DFT (LDA) run on orthorhombic Y3Ni4Sn4 [Immm, No. 71] finished: electronic density of states near the Fermi level (within about 0.4 eV) = 0.711 states/eV per atom
DFT (PBEsol) run on triclinic Sn2BiSbTe5 [P1, No. 1], P1 atomic arrangement with 67% mixed pairs finished: ΔE relative to the Cm configuration = 0.464 meV atom⁻¹
DFT (r2SCAN) run on tetragonal Fe7Sn [I4/mmm, No. 139], lattice parameters set to Fe7Ge values finished: ⟨d_NN⟩ = 2.493 Å, average distance from the Sn site to its 12 nearest neighbors = 2.609 Å
DFT (r2SCAN) run on tetragonal Ti2CoPt2CuAl2 [P-4m2, No. 115], +3% shear, axes [001] and [100] (remark: not the ground state) finished: net spin moment = 0.26 μB per atom
TASK run on monoclinic cupric molybdate [C2/c, No. 15] finished: net spin moment = 0.17 μB per atom
hybrid DFT (HSE06) run on rhombohedral MgCr2TaO6 [R3, No. 146], lattice parameters set to MgV2TaO6 values finished: theoretical band gap = 0.00 eV
DFT (PBEsol) run on Cr4Al11 [P-1], at 4 GPa (remark: doubtful: the cells may differ in a second way, such as a distortion that only some of them made, so their differences needn't come from the stated change) finished: cell volume per atom = 13.8 A^3/atom
hybrid DFT (HSE06) run on Zn3InBiSe6 [R3] finished: theoretical band gap = 1.95 eV
TM run on orthorhombic MgCuO2 [Cmme, No. 67] finished: electronic density of states near the Fermi level (within about 0.4 eV) = 0.280 states/eV per atom
DFT (PBEsol) run on beta-molybdenum digermanide finished: electronic density of states near the Fermi level (within about 0.2 eV) = 0.233 states/eV per atom, Fermi-surface average of v_F = 3.995 10⁵ m/s
DFT (PBEsol) run on tetragonal RuPt2Ni2Ga5 [P4mm, No. 99], 2 GPa finished: cell volume per atom = 13.2 A^3/atom
DFT (PBEsol) run on trigonal diiron silicide [P-3m1, No. 164], ferromagnetic configuration finished: unit cell dimension a = 3.885 Å, cell parameter along the c axis = 4.777 Å, theoretical density = 7.435 g/cm^3, ⟨d_NN⟩ = 2.360 Å; vs measured: Fe2Si (hexagonal, P-3m1): a = 4.052 Å; Fe2Si (phase not stated): density = 7 g/cm³